Calculated properties

Q: What does r2SCAN+rVV10 give for polar orthorhombic (Pca21) HfO2 with Al on 3.12% of the cation sites and P on 3.12% of the cation sites (stress-free, one quasi-random Hf30AlPO64 cell, uniform polarization reversal with oxygen crossing the cation planes, through Pbcm) (remark: this method missed its lab check; a more distorted form of the stress-free polar phase is lower; real films switch at far lower fields)?
A: The intrinsic coercive field from the path's steepest slope (forward) is 33.9 MV/cm and the intrinsic coercive field from the path's steepest slope (backward) is 34.8 MV/cm.

Q: What does B2GP-PLYP-D3(BJ)//ωB97X-D3(BJ) give for the gas-phase ion-pair formation e⁻ + SiMe2(NMe2) → SiMe2⁻ + NMe2⁺ (rearranged) + e⁻ (remark: not checked against measurements)?
A: The thermochemical threshold energy at 0 K is 8.28 eV.

Q: What does rev-vdW-DF2 give for the surface step TiCl₄* + H* → TiCl₃* + HCl* on Si-terminated C54-TiSi₂(111) with 17.6 H per nm² already adsorbed (1.36 nm² cell) (remark: the layer has a lower arrangement that the search missed; the barrier may be too high, as the path starts above the reactants' lowest state; the surface itself rearranges; the layer rearranges into a higher form than its reference, and a lower one may exist; the search may have missed a lower arrangement of the layer; may include a further rebuilding of the surface)?
A: The Ti-Cl distance in the transition state (breaking bond) is 3.38 Å, the Cl-H distance in the transition state (forming bond) is 1.34 Å, the magnitude of the transition state's imaginary frequency (rigid slab) is 56 cm-1, the net Bader charge on the adsorbate in the transition state is 0.06 e and the zero-point correction to the forward barrier is -0.04 eV.

Q: What does r2SCAN-D4/SMD//B3LYP-D4 give for Si–Si bond breaking by HF attack on Si(OH)₃-SiF₃ in water (cluster model for Si) (3 further explicit waters, etchant at 1 mol/L, associative path) (remark: this method missed its lab check; the change with temperature is unreliable)?
A: The log10 of the Eyring rate per bond in s⁻¹ (80 °C, 1 mol/L of etchant) is 4.9.

Q: What does r2SCAN+rVV10 give for the reaction C=C + HCl → C(Cl)-CH of one molecule with one C=C bond in hydrogenated amorphous carbon (a-C:H) with 36% H (modelled as C96H54) (at one 1.34 Å bond picked for a low transition state, with the attacked C bonded to 3 C, and the double bond's other C to 1 H and 2 C at angles of 110° and 126° to the bond, in the product) (remark: the glass is a bond-switching model)?
A: The Bader charge of the attacked C is 0.12 e, the Bader charge of the double bond's other C is 0.01 e, the Bader charge of the molecule's Cl is -0.32 e and the Bader charge of the transferred H is 0.04 e.

Q: What does r2SCAN+rVV10 give for the reaction O-AlMeCl* + H2O → O-AlCl(OH)* + CH4 (co-reactant's ligand exchange; following O-H* + AlMe2Cl → O-AlMeCl* + CH4; the grafted Al is bonded to two O and one OH of the surface) on hydroxylated monoclinic HfO₂(001) surface bearing 7.6 bridging OH per nm² (1.06 nm² cell)?
A: The zero-point correction to the activation barrier (from the adsorbed state) is -0.12 eV, the zero-point correction to the transition-state energy (relative to the separated reactants) is 0.01 eV, the zero-point correction to the adsorption energy before reaction is 0.13 eV and the zero-point correction to the reaction energy (from the separated reactants to the separated products) is 0.06 eV.

Q: What does DD-r2SCAN give for Re on Ti's site in tetragonal SrTiO3 (space group I4/mcm) (net spin 0 μB at charge +3 and 1 μB at charge +2) (remark: the carrier changes its orbital on the way; depends on the cell's size; may include a distortion of the host itself; such barriers missed their lab check, and real ones can be far lower)?
A: The Marcus capture barrier (electron capture at charge +3) is 0.10 eV, the classical capture barrier from the configuration-coordinate curves (hole capture at charge +2) is 0.43 eV and the Marcus capture barrier (hole capture at charge +2) is 0.42 eV.

Q: What does DFT-HSE06 give for an O vacancy with added N near the interface of amorphous La2O3 on amorphous SiO2 (1.8 Å into the amorphous La2O3 from interface 1) (remark: one site in one model)?
A: The net spin moment (charge state 0) is 1 μB, the length of the N atom's shortest bond, to La (charge state 0) is 2.406 Å, the intrinsic atomic orbital (IAO) charge of the N atom (charge state 0) is -0.65 e and the largest Hirshfeld spin of one atom, on N (charge state 0) is 0.74 μB.

Q: What does DFT-HSE06 give for the (Mg_Si + P_Si) complex in alpha-quartz SiO₂ (net spin 0 μB at charge +1 and 1 μB at charge 0, in a metastable form at charge 0) (remark: it has rearranged away from the named sites)?
A: The mass-weighted displacement ΔQ between the charge states (+1/0) is 12.03 amu^½ Å and the largest displacement of an atom between the charge states (+1/0) is 1.28 Å.

Q: What does rev-vdW-DF2 give for Hf(cyclo[C(CH2)CHCHCHCH])(MeCp) adsorbed on Hf/N-terminated HfN(100) (remark: an adsorbate's ring lies on the surface, and has nearly left its metal)?
A: The shortest bond from adsorbate Hf to surface N is 2.12 Å, the shortest bond from adsorbate Hf to surface Hf is 3.09 Å, the shortest bond from adsorbate C to surface Hf is 2.50 Å, the longest Hf-C bond length within the adsorbate is 2.56 Å, the Hf-H bond length within the adsorbate is 2.27 Å and the longest C-C bond length within the adsorbate is 1.50 Å.

Q: What does PBEsol with a finer k-mesh on r2SCAN+rVV10 geometries give for FE ZrO₂(111) (Pca2_1) between (111)-oriented palladium plates with no voltage across them (6 cation planes thick, fcc Pd strained to fit the film, abrupt single-domain model, polarization counted from cubic fluorite) (remark: the same calculation in r2SCAN+rVV10 missed its lab check; includes any change in the interface's bonding)?
A: The change in the electron barrier on polarization switching (pointing away from the electrode minus toward it) is 0.14 eV.

Q: What does LAK on r2SCAN geometries give for an H atom (neighbours Ga at 1.52 Å (which has 3 O); nearest O at 2.38 and 2.56 Å) at interstitial H (charge -1; as H on metal; nearest metals Ga at 1.5 Å, Ga at 2.8 Å, Ga at 3.0 Å, Ga at 3.3 Å and In at 3.4 Å) in amorphous oxide of In and Ga in the atomic ratio 1:2 (remark: such values missed their lab check, which had only other elements; a learned potential made the glass; usually not the lowest form at this charge)?
A: The quadrupole coupling C_Q of ²H is 0.092 MHz and the field-gradient asymmetry η is 0.01.

Q: What does LAK on r2SCAN geometries give for a Zn atom (bonded to 4 O at 1.90 to 2.02 Å) (the lower in coupling of 2 such) in amorphous oxide with a metal composition of In:Ga:Zn = 2:1:3 (defect-free, quenched sample 3) (remark: such values missed their lab check; a learned potential made the glass)?
A: The quadrupole coupling C_Q of ⁶⁷Zn is -19.7 MHz.

Task: estimate the rev-vdW-DF2 result for NH₂ adsorbed on the Rh(211) surface with 1.7 preadsorbed Cp ligands per nm² (1.78 nm² cell) (remark: the search may have missed a lower arrangement of the layer).
Answer: shortest bond from adsorbate N to surface Rh 2.05 Å and N-H bond length within the adsorbate 1.02 Å

Task: estimate the RPBE//rev-vdW-DF2 result for the reaction Ir(hfac)(CO)2* + H* → Ir(CO)2* + Hhfac* on Ir(211) precovered with 5.5 H per nm² (1.82 nm² cell, Hhfac: hexafluoroacetylacetone (enol), hfac: hexafluoroacetylacetonate) (remark: the clean surface's value is doubtful; the clean surface's cell may differ in width).
Answer: energy of the transition state less that on the clean surface, both relative to the gas 1.35 eV

Task: estimate the DFT-HSE06 result for a Si dangling bond (backed by two Si and one Ge, a centre of the Pb family) near the interface of Si₀.₅Ge₀.₅(001)/SiO₂ interface with Si₀.₅Ge₀.₅ pseudomorphically strained to Si (0.9 Å into the Si0.5Ge0.5 from interface 1, total charge 0, reaction: Si• + HF → Si-F + H) (remark: one path at one site in one model; the released atom ends up bonded, not free; an end point may not be fully relaxed; not checked against measurements).
Answer: energy of the initial state relative to the neutral dangling bond alone and HF in the gas -0.12 eV

Q: What does rev-vdW-DF2 give for the reaction WF6* → WF5* + F* on Si-terminated tetragonal WSi2(112) precovered with 14.5 F per nm² (1.24 nm² cell) (remark: this method missed its lab check on clean surfaces' barriers; the barrier may be too high, as the path starts above the reactants' lowest state; the surface itself rearranges; counts from the reactant's rearranged layer; the top may be too high, as its layer is in a higher form than the reactant's; may include a further rebuilding of the surface; no saddle, and the path may rise further)?
A: The energy of the proposed path's top relative to the gas-phase reactant is 0.95 eV.

Task: estimate the HSE06 on r2SCAN geometries result for Sn-doped BP (F-43m, 6.25% of B sites substituted, 2.7×10²¹ cm⁻³) (periodic array of neutral dopants, at the undoped r2SCAN lattice, no spin-orbit coupling) (remark: not checked against measurements).
Answer: dopant scattering potential for electrons (rms matrix element times cell volume, between states 1.39 Å⁻¹ apart and 0.10 eV from the band edge) 100 eV Å³

Q: What does TASK on r2SCAN geometries give for the F-43m InSb host with tellurium incorporated at 1.56% of the antimony lattice positions (2.3×10²⁰ cm⁻³) (periodic array of neutral dopants, at the undoped r2SCAN+rVV10 lattice, no spin-orbit coupling) (remark: the same calculation in HSE06 missed its lab check; the sampled k-points may miss some valleys)?
A: The rise of the absorption edge (undoped host with as many electrons in jellium) is 0.956 eV, the optical effective mass (undoped host with as many electrons in jellium) is 0.175 m_e and the unscreened plasma energy (undoped host with as many electrons in jellium) is 1.33 eV.

Task: estimate the optB88-vdW//rev-vdW-DF2 result for HCHO* → CH₂* + O* on Mo(110) precovered with 8.9 Cl/nm² (1.12 nm² cell) (remark: the same calculation in rev-vdW-DF2 missed its lab check on clean surfaces' barriers; the layer rearranges into a higher form than its reference, and a lower one may exist; any barrier to entering the layer is left out).
Answer: energy of the transition state relative to the gas-phase reactant -0.10 eV

Task: estimate the PBEsol ΔSCF on HSE06 geometries result for a Si atom (bonded to 3 O at 1.62 to 1.63 Å and 1 Si at 2.35 Å; 2.1 Å from the defect's centre; 0.8 Å into the amorphous SiO2 from the SiO2/Hf0.5Zr0.5O2 interface nearest the channel's lower face) at an O vacancy (charge 0; 0.8 Å into the amorphous SiO2 from the SiO2/Hf0.5Zr0.5O2 interface nearest the channel's lower face) in a stack of Hf₀.₅Zr₀.₅O₂/SiO₂/Si(001) (remark: atoms' shifts narrowly missed their lab check; one small model of the interface; atoms move off their sites; the frozen core made Si's shifts 12% too large in test molecules; includes this model's interface dipole).
Answer: core-level Si 2p binding-energy shift (relative to the mean line inside the Si without the defect) 2.28 eV, initial-state part of the Si 2p shift (relative to the mean line inside the Si without the defect) 0.67 eV and final-state (screening) part of the Si 2p shift (relative to the mean line inside the Si without the defect) 1.61 eV

Q: What does PBEsol on HSE06 geometries give for Si on Al's site next to Ti on Al's site in wurtzite AlN (space group P63mc) (charge -1, spin 3/2, about C1 symmetry, nucleus: Ti with 4 N at 2.07 to 2.24 Å, part of the defect and with the most spin) (remark: not checked against measurements)?
A: The quadrupole coupling eQVzz/h of ⁴⁷Ti is 23.6 MHz.

Q: What does r2SCAN with a full core hole give for an O atom (neighbours Ga at 1.81 Å (which has 4 O), Ga at 1.83 Å (4 O), Zn at 2.27 Å (5 O)) in amorphous oxide of Ga and Zn in the atomic ratio 5:1 (defect-free, quenched sample 7, 1 eV broadening, energy scale calibrated to ZnO's measured peak) (remark: not checked against measurements; a learned potential made the glass)?
A: The peak cross-section of the O K-edge absorption (1st of 2 peaks) is 1.04 Mb and the peak cross-section of the O K-edge absorption (2nd of 2 peaks) is 1.03 Mb.

Task: estimate the PBEsol on HSE06 geometries result for Ga on Hf's site next to W on Hf's site in HfZrO4 (space group Pc) (polar orthorhombic phase, Hf and Zr in alternate (001) planes, charge -1, spin 1, about C1 symmetry, nucleus: W with 7 O at 1.99 to 2.30 Å, part of the defect and with the most spin) (remark: transition-metal guests' couplings missed their lab check; much of the isotropic part may be the PAW potential's error; the PAW potential made test molecules' isotropic parts too large; the orbital term is left out, and may be large; the isotropic part lacks core polarization).
Answer: isotropic ¹⁸³W hyperfine coupling a -111 MHz

Q: What does DFT-r2SCAN give for substitutional Cl on the O site in amorphous In-Zn-O (In:Zn = 1:3) (charge +1, as a chloride ion, with Cl bonded to Zn at 2.32 Å, Zn at 2.46 Å, Zn at 2.56 Å) (remark: a learned potential made the glass)?
A: The highest harmonic wavenumber of the defect's atoms, with the host held is 249 cm-1 and the Bader charge of that Cl is -0.66 e.

Task: estimate the r2SCAN+rVV10//rev-vdW-DF2 result for AlF₃ adsorbed on Al-terminated Al₃Ta(110) precovered with 8.6 C per nm² (1.4 nm² cell) (remark: the same calculation in rev-vdW-DF2 missed its lab check on clean surfaces; the surface itself rearranges; the layer rearranges into a lower form than its reference; the layer has a lower arrangement that the search missed; may include a further rebuilding of the surface).
Answer: adsorption energy (negative if bound) -3.36 eV

Task: estimate the binary-encounter-Bethe (BEB) theory on G0W0 levels//ωB97X-D3(BJ) result for gaseous BF(NH2) (name: amidofluoroboron) (remark: not checked against measurements).
Answer: electron-impact ionization rate coefficient (Maxwellian electrons, kT = 2 eV) 1.5e-16 m³/s, electron-impact ionization rate coefficient (Maxwellian electrons, kT = 3 eV) 1e-15 m³/s, electron-impact ionization rate coefficient (Maxwellian electrons, kT = 5 eV) 6.4e-15 m³/s and electron-impact ionization rate coefficient (Maxwellian electrons, kT = 10 eV) 3.4e-14 m³/s

Q: What does DFT-HSE06 give for a near-interfacial V_Si center in a SiO₂-on-Si(111) stack (4.0 Å into the Si from interface 1, at a site bonded to 4 Si) (remark: one site in one model; shallow levels aren't counted; a nearby site is lower; a lower state of another sort isn't counted)?
A: The stable charge with the Fermi level at the VBM of Si is 0.00 e and the stable charge with the Fermi level at the CBM of Si is -1 e.

Task: estimate the rev-vdW-DF2 result for Al(CH₃)₃ on Al/Co-terminated CoAl(110) with 3.3 preadsorbed PF₃ per nm² (0.91 nm² cell) (remark: it may split as it lands).
Answer: shortest bond from adsorbate Al to surface Co 2.37 Å, shortest bond from adsorbate Al to surface Al 2.64 Å, shortest bond from adsorbate C to surface Co 2.12 Å and longest Al-C bond length within the adsorbate 2.19 Å

Q: What does DFT-r2SCAN give for an O atom (bonded to 2 In and 2 Zn; 2.75 Å from the defect) at an O vacancy (charge 0; the missing O was bonded to 3 In and 2 Zn; nearest metals Zn at 1.6 Å, In at 1.9 Å, In at 2.4 Å, Zn at 2.4 Å and In at 2.7 Å) in amorphous oxide of In and Zn in the atomic ratio 1:2 (remark: such values missed their lab check; a learned potential made the glass; includes a lasting rearrangement of the glass)?
A: The quadrupole coupling C_Q of ¹⁷O is 1.63 MHz and the field-gradient asymmetry η is 0.81.

Task: estimate the r2SCAN on r2SCAN+rVV10 geometries result for the reaction La-O + H2S → La-SH + H-O of one molecule with one La-O bond in amorphous La2Si2O7 (at one 2.43 Å bond picked as typical, with the attacked La bonded to 6 O, and the leaving O to 1 Si and 2 La at angles of 116° and 136° to the bond) (remark: the same calculation in r2SCAN+rVV10 missed its lab check on reaction energies; a learned potential made the glass; other bonds change too; the search is unsure in glasses with a metal; the attacked bond doesn't fully break).
Answer: reaction energy (from the free gas and the empty glass, negative if favourable) 1.70 eV

Task: estimate the HSE06 on r2SCAN+rVV10 geometries result for layered hexagonal GaN co-doped with 12.5 cat% Sr and 12.5 cat% Ge, held flat (stress-free, one quasi-random Ga36Sr6Ge6N48 cell) (remark: not checked against measurements).
Answer: highest filled level relative to the wurtzite phase's (aligned at the anions) -0.27 eV and lowest empty level relative to the wurtzite phase's (aligned at the anions) -0.13 eV